Task: estimate the DFT-PBEsol result for Sb_6 cluster on the clean GaN(10-10) surface (lowest-lying isomer found, unreacted with the support) (remark: the same calculation in r2SCAN+rVV10 missed its lab check; a larger cell may hold a lower, longer shape).
Answer: binding energy per atom against isolated adatoms (positive if bound) 1.06 eV, energy to detach one atom as an isolated adatom 0.82 eV, binding energy per atom against free atoms (positive if bound) 3.48 eV, energy to split into adsorbed clusters of 4 and 2 atoms 0.31 eV and energy to split into adsorbed clusters of 3 and 3 atoms 1.63 eV